{"compound": "Cl hopping along the Rh/TiN coincidence interface (Rh(111) ∥ TiN(111), Ti-terminated)", "system": "matched at 16:13 surface cells, rotated by 13.9°, TiN strained by -0.4% and -0.4%", "method": "RPBE", "remark": "the same calculation in r2SCAN missed its lab check; an idealized interface", "Cl_Rh–V_Rh pair migration barrier along [-101] [eV]": 2.65, "Cl_Rh–V_Rh pair migration barrier along [1-21] [eV]": 2.65, "Cl interstitial(cy) migration barrier along [-101] [eV]": 1.79, "Cl interstitial(cy) migration barrier along [1-21] [eV]": 1.79}